DFT results

With r2SCAN+rVV10//rev-vdW-DF2, we obtain for the reaction CH3NCH2* → CH2NCH2* + H* on Si-terminated NiSi2(111) (remark: not checked against measurements) a ΔE of reaction with adsorbates at infinite separation of 0.00 eV. With r2SCAN meta-GGA, we obtain for an O atom (of a hydroxyl; neighbours Ga at 1.88 Å (which has 4 O), In at 2.15 Å (5 O); H at 0.993 Å; 0.99 Å from the defect) at an O vacancy holding two H (charge +2; as one H on metal and a hydroxyl; the missing O was bonded to 2 In and 2 Zn; nearest metals Zn at 1.9 Å, Zn at 2.0 Å, In at 2.3 Å, In at 2.7 Å and Ga at 3.5 Å) in low-density amorphous structure of InGaZnO4 at 5.24 grams per cubic centimetre (remark: not checked against measurements; a learned potential made the glass; without the cell's charged background, about 0.2 eV higher per unit of positive charge; with the core hole its sign may differ) an initial-state O 1s core-level shift (CLS) from the mean O binding energy in the defect-free film of 0.40 eV and a ΔE_B(O 1s, initial state) with respect to the same site in the defect-free cell of 0.38 eV. Calculations on the band of the bend of GeH bonded to two Ge and Si (2 modes per cell) at the reacting site before the step Si-H* + Hf(NMe2)4 → Si-Hf(NMe2)3* + HNMe2 on H:Si0.5Ge0.5(100)-2×1 with both atoms of every dimer singly H-terminated (cell area 1.2 nm²) with rev-vdW-DF2 (remark: one random arrangement of the alloy) yield an intensity-weighted mean harmonic frequency of 523 cm⁻¹. With HSE06 (relaxed in HSE06) + transition-state theory with r2SCAN prefactors, we obtain for hydrogen-occupied oxygen vacancy (one H) in amorphous Ga2O3 (site mean) (remark: a learned potential made the glass; not checked against measurements) a log10 of the hop rate (s⁻¹) for the lowest-barrier jump of metal-bound H to form a hydroxyl, charge state +1, 100 °C of -4.4, a log10 of the hop rate (s⁻¹) for the lowest-barrier jump of metal-bound H to form a hydroxyl, charge state +1, 250 °C of 0.5 and a log10 of the hop rate (s⁻¹) for the lowest-barrier jump of metal-bound H to form a hydroxyl, charge state +1, 400 °C of 3.3. With scalar-relativistic ωB97M-V, we obtain for a neutral He atom interacting with a neutral Lu atom in vacuum (lowest electronic state found, relative to the separated-atom limit) (remark: not checked against measurements) a two-body interaction energy at 0.8 Å separation of 52.26 eV, a two-body interaction energy at 0.9 Å separation of 34.39 eV, a two-body interaction energy at 1 Å separation of 23.00 eV, a two-body interaction energy at 1.1 Å separation of 15.43 eV, a two-body interaction energy at 1.2 Å separation of 10.33 eV and a two-body interaction energy at 1.3 Å separation of 6.896 eV. Calculations on a Ga atom (bonded to 4 O at 1.83 to 1.96 Å) (the higher in coupling of 2 such) in amorphous InGaO_x (In/Ga = 1/2) (non-defective cell, melt-quench realization 2) with LAK on r2SCAN geometries (remark: such values missed their lab check; a learned potential made the glass) yield a quadrupole interaction constant C_Q of the ⁷¹Ga nucleus of 29.5 MHz. With HSE06 + one-dimensional multiphonon theory, we obtain for interstitial F in monoclinic ZrO2 (P21/c) (net spin 1 μB at charge 0 and 0 μB at charge -1, in a metastable form at charge -1) (remark: the host also self-traps holes; from an extrapolated curve; near or past the s-wave limit, so it only shows fast capture; such values missed their lab check badly, and real capture can be far faster) a hole capture cross section by direct multiphonon emission at 300 K for the defect in charge state -1 of 1.3e-14 cm², a hole capture cross section by direct multiphonon emission at 150 K for the defect in charge state -1 of 2.6e-14 cm², a hole capture cross section by direct multiphonon emission at 450 K for the defect in charge state -1 of 8.3e-15 cm², a nonradiative hole capture coefficient at 300 K, direct multiphonon emission, for a centre initially in charge state -1 of 8.2e-08 cm³/s and an activation energy of the hole capture cross section near 300 K for charge state -1 of -0.03 eV. Calculations on Hf5Rh2In4 (Pbam) (r2SCAN-relaxed structure, c < a < b) with DFT (PBEsol) yield a G/A (ballistic) across (001) of 0.368 ×10¹⁵ S/m², a G/A (ballistic) across (100) of 0.139 ×10¹⁵ S/m², a G/A (ballistic) across (010) of 0.0846 ×10¹⁵ S/m², a G/A (ballistic) across (110) of 0.132 ×10¹⁵ S/m², a G/A (ballistic) across (101) of 0.342 ×10¹⁵ S/m² and a G/A (ballistic) across (011) of 0.362 ×10¹⁵ S/m².